Formula; System; Theory; Remark; EB(Hf 4f7/2) (adsorbate-free surface E_vac = 0, calibrated to one experimental line) [eV]
fluorinated monoclinic HfO2(-111), with 18.3 F per nm²; "surface Hf atom (bonded to 7 O and F; 5.5 Å below the adsorbate-free surface's top heavy atom) beside intact adsorbed AlEt3, coverage 0.76 per nm²"; PBEsol ΔSCF on r2SCAN+rVV10 geometries; "its lab check passed, but had no case like this; the surface is metastable, as it has a lower form; partly dissociated, with a bond stretched by over 18%; its calibration, in a metal, may not carry over; a bond of the surface opens; less sure for a transition metal in a compound"; 23.34